DFT results

* Cr1 Ir1 Ru5 Ti1 (space group Amm2), at 16 GPa: PET-OMat-S (machine-learned potential) lowest ω_opt(Γ) (< 0 if imaginary) 111.9 cm-1
* Pb1 Pd7 (space group I4/mmm): PET-OMAD-S (machine-learned potential) lowest ω_opt(Γ) (< 0 if imaginary) 85.30 cm-1
* CdZnIn4O8 (space group R3m), -0.8% biaxial strain in the (0001) plane: r2SCAN lowest ω_opt(Γ) (< 0 if imaginary) 83.05 cm-1
* Ir1 Na1 S1 Se1 (space group R3m): vdW-DF2 lowest ω_opt(Γ) (< 0 if imaginary) -28.19 cm-1
* Al1 Bi1 In2 P2 (space group P-3m1): PBEsol lowest ω_opt(Γ) (< 0 if imaginary) 48.35 cm-1
* Cd1 Te4 Zn3 (space group P-4m2): r2SCAN lowest ω_opt(Γ) (< 0 if imaginary) 38.01 cm-1, mean clamped-ion dielectric constant 7.797, directionally averaged long-wavelength refractive index 2.792
* Ga2 La1 N5 Sc2 (space group R-3m): PBEsol lowest ω_opt(Γ) (< 0 if imaginary) 13.95 cm-1
* Au1 Si1 Y1 (space group P6_3mc): PBEsol lowest ω_opt(Γ) (< 0 if imaginary) 67.68 cm-1
* NbHf2SiC4 (space group P3m1): MACE-MPA-0 (machine-learned potential) lowest ω_opt(Γ) (< 0 if imaginary) 50.67 cm-1
* 1T-HfSe2 (space group P-3m1), +1.5% [1-100]/[0001] shear strain: optB86b-vdW lowest ω_opt(Γ) (< 0 if imaginary) 91.46 cm-1
* Ag2 As4 Ba3 Cd2 (space group P-3m1), lattice parameters set to Ba3Au2Cd2As4 values: HSE06 lowest ω_opt(Γ) (< 0 if imaginary) 36.30 cm-1
* Ga1 Li2 Lu1 S4 (space group I-4): HSE06 lowest ω_opt(Γ) (< 0 if imaginary) 92.43 cm-1
* Sc4C2SbP (space group P-6m2): PET-OMat-S (machine-learned potential) lowest ω_opt(Γ) (< 0 if imaginary) 59.61 cm-1
* Ag1 O2 Sc1 (space group P6_3/mmc), at 16 GPa: PBEsol (remark: doubtful: two programs disagree under PBEsol) lowest ω_opt(Γ) (< 0 if imaginary) -38.29 cm-1
* Cd1 Te1, under uniaxial strain of +2% in the [001] direction: PBEsol lowest ω_opt(Γ) (< 0 if imaginary) 139.9 cm-1, Tr(κ_L)/3 at room temperature 6.786 W/m·K, κ_lat ⊥ c at room temperature 6.672 W/m·K, c-axis component of the lattice thermal conductivity tensor at room temperature 7.012 W/m·K, average lattice thermal conductivity of the isotopically pure crystal at room temperature 6.952 W/m·K [experimental value: unstrained Cd1 Te1 (F-43m): thermal conductivity = 0.06 W/(cm K) (300 K); unstrained Cd1 Te1 (sphalerite, F-43m): thermal conductivity = 5.85 W/(m K) (300 K)]
* Pt2 Se4 Te2 Zr1 (space group P3m1): r2SCAN+D3(BJ) lowest ω_opt(Γ) (< 0 if imaginary) 24.72 cm-1